| formula | symmetry | method | average volume per atom [Å3/atom] |
|---|---|---|---|
| SrPd intermetallic | Cmcm | r²SCAN | 27 |